Sc₂ZrAl₅(100) surface (I4/mmm), 4.1 Å film / DFT (r2SCAN) / E_surf: 1.47 J m-2
Au₅Cu₆Zn(001) surface (Immm), 5.9 Å film / PET-OMAD-S (machine-learned potential) / E_surf: 1.36 J m-2
ordered Ca₂NBr₀.₅I₀.₅(11-20) surface (R-3m), 5.6 Å film / PET-MAD-S 1.6 (machine-learned potential) / E_surf: 0.83 J m-2
MnP-type IrSi(010) surface (Pnma), 8.1 Å film / r2SCAN+SOC (remark: doubtful: it includes the strain energy of another functional's geometry) / E_surf: 2.05 J m-2
Ca₈Rh(111) surface (Fm-3m), 19.1 Å film / DFT-PBEsol / E_surf: 0.44 J m-2
ScAgGa(10-10) surface (P-62m), 12.8 Å film / MACE-MPA-0 (machine-learned potential) / E_surf: 1.17 J m-2
Mg₃HfNi₄(110) surface (P4/mmm), 10.9 Å film / MACE-MPA-0 (machine-learned potential) / E_surf: 1.26 J m-2
MoVC2 (P-3m1), (10-10) surface, 5.0 Å film / r2SCAN+D3(BJ)-ATM / E_surf: 2.38 J m-2
KTe(11-20) surface (P6₃/mmc), 8.3 Å film / DFT (r2SCAN) / E_surf: 0.27 J m-2
Pt₅NiCu₄(110) surface (P4/mmm), 7.7 Å film / hybrid DFT (HSE06) (remark: doubtful: it includes the strain energy of another functional's geometry) / E_surf: 1.74 J m-2
PdZrAs₂(100) surface (P4/nmm), 13.5 Å film / MS-PBEl (remark: doubtful: it includes the strain energy of another functional's geometry) / E_surf: 1.24 J m-2
ordered PbSe₀.₅Te₀.₅(001) surface (P4/nmm), 12.6 Å film / HSE12 (remark: doubtful: it includes the strain energy of another functional's geometry) / E_surf: 0.14 J m-2
In₂Al(001) surface (C2/c), 13.3 Å film / DFT-PBEsol / E_surf: 0.61 J m-2
LaAu₂(110) surface (Imma), 9.8 Å film / hybrid DFT (HSE06) (remark: doubtful: it includes the strain energy of another functional's geometry) / E_surf: 0.95 J m-2
ordered Hg₀.₆Zn₀.₄Te(100) surface (Imm2), 8.9 Å film / DFT (LDA) (remark: doubtful: it includes the strain energy of another functional's geometry) / E_surf: 0.30 J m-2
Ga₂AlB₂As₅(11-20) surface (R3m), 7.5 Å film / r2SCAN+SOC (remark: doubtful: it includes the strain energy of another functional's geometry) / E_surf: 0.57 J m-2